Ba2LaAsO6 (C2/m) by DFT-r2SCAN => formation energy -2.77 eV atom⁻¹
CsO2Tl (#166) by SevenNet-0 (machine-learned potential) => formation energy -0.93 eV atom⁻¹
HfRuIrTl (F-43m) by DFT (LDA) => formation energy -0.30 eV atom⁻¹
ZrAuGa2 (P4/mmm) by TM => formation energy -0.59 eV atom⁻¹
CuNSr (#131) by MACE-MPA-0 (machine-learned potential) => formation energy -0.47 eV atom⁻¹
CdSe4TeZn4 (#160) by DFT-HSE06 => formation energy -0.76 eV atom⁻¹
AgLaSn (#129) by DFT-r2SCAN => formation energy -0.68 eV atom⁻¹
MgNbCu4 (F-43m) by DFT-PBEsol => formation energy 0.07 eV atom⁻¹
Mg3YPd4 (P4/mmm) by DFT-r2SCAN => formation energy -0.75 eV atom⁻¹
Ag4BaGe2Si2Sr (#38) by DFT-PBEsol => formation energy -0.36 eV atom⁻¹
AlAu2Pt (#119) by DFT-PBEsol => formation energy -0.38 eV atom⁻¹
NbRh2 (#194) by DFT-HSE06 => formation energy -0.62 eV atom⁻¹
HgPbSTe (#8) by PET-MAD-S 1.6 (machine-learned potential) => formation energy -0.34 eV atom⁻¹
AlCdO4V (#74) by DFT-r2SCAN => formation energy -2.48 eV atom⁻¹
BaBi2Ca2 (#164) by DFT-HSE06 => formation energy -1.08 eV atom⁻¹
HfLiPbRh (#216) by MS2 => formation energy -0.53 eV atom⁻¹
Lu2Sc2N2O3 (Cm) by SevenNet-l3i5 (machine-learned potential) => formation energy -2.66 eV atom⁻¹
GaTi2Zn (#139) by DFT-HSE06 => formation energy -0.37 eV atom⁻¹
Ag2Ni3Sn2 (#166) by MACE-MPA-0 (machine-learned potential) => formation energy -0.06 eV atom⁻¹
AlGa4N5 (#160) by r²SCAN+D3(BJ) => formation energy -0.88 eV atom⁻¹
IrAgCuAl (F-43m) by DFT-PBEsol => formation energy -0.21 eV atom⁻¹
Cu2GaInTe4 (#82) by WC (remark: doubtful: it includes the strain energy of another functional's geometry) => formation energy -0.20 eV atom⁻¹
MoNb3W2 (#38) by DFT-HSE06 => formation energy -0.07 eV atom⁻¹
AlGa3NP3 (#25) by DFT-HSE06 => formation energy -0.50 eV atom⁻¹
Cd2Cu2GeSi (#187) by SevenNet-0 (machine-learned potential) (remark: doubtful: it relaxed to a cell whose proportions differ from the given one's by over 8%) => formation energy 0.16 eV atom⁻¹
SbSc2Sn (#166) by r²SCAN+rVV10 => formation energy -0.82 eV atom⁻¹
F6InTa (#166) by SevenNet-l3i5 (machine-learned potential) => formation energy -2.98 eV atom⁻¹
AlAsInP (#160) by SevenNet-l3i5 (machine-learned potential) => formation energy -0.37 eV atom⁻¹
GaS6ScZn3 (#160) by DFT-PBEsol => formation energy -1.00 eV atom⁻¹
P3PdZr2 (#115) by PET-MAD-S 1.6 (machine-learned potential) => formation energy -1.03 eV atom⁻¹
MgO2Sr (#129) by DFT-r2SCAN => formation energy -2.87 eV atom⁻¹
Sn2MoS3Te3 (P3m1) by optB86b-vdW => formation energy -0.26 eV atom⁻¹